Simulation summary

La<sub>5</sub>NSe<sub>4</sub> in P-1; r²SCAN; shear modulus G: 40 GPa; Young's modulus E: 102 GPa